Calculated properties

According to DFT-PBEsol, LuAu3As2 in #12 (5 GPa) has a DOS near EF (about ±0.4 eV) of 0.229 states/eV per atom.
According to OFR2, Pb2RuTaO6 in P4/mmm (-1% biaxial strain in the (110) plane) has a DOS near EF (about ±0.2 eV) of 0.258 states/eV per atom, an electron spin polarization in an energy window around EF of -67.10 % and a maximum local spin moment of 0.748 μ_B.
According to DFT-r2SCAN, Pb2SeTe in Imma has a formation energy from the elements of -0.58 eV/atom.
According to SOGGA, thortveitite-type Mg2As2O7 in C2/m has a median optical transition energy of 10.09 eV.
According to DFT-HSE06, InGa3As3Sb in #156 has a theoretical minimum direct band gap of 0.180 eV.
According to DFT-HSE06, Ga4N2AsSb in #115 has a theoretical Eg of 0.00 eV.
At the HSE06+D3 level, Sc2Si4O11 in #2 shows a theoretical Eg of 6.08 eV.
At the DFT-PBEsol level, Sn3AsO4F3 in #1 (lattice fixed to that of Ge3AsO4F3) shows a theoretical Eg of 3.05 eV.
According to DFT-r2SCAN, TiNi2Pt in P4/mmm (-1.5% biaxial strain in the (001) plane) has an average volume per atom of 12.5 Å³ per atom.
According to DFT-HSE06, SrMnAl6 in P4/mmm (remark: doubtful) has an average volume per atom of 20.5 Å³ per atom.
According to TM, Na2Hg2CaBi2 in #166 has a DOS near EF (about ±0.2 eV) of 0.359 states/eV per atom.
According to HSEsol, Hf2Ir3CuSi4 in #115 has a theoretical Eg of 0.00 eV.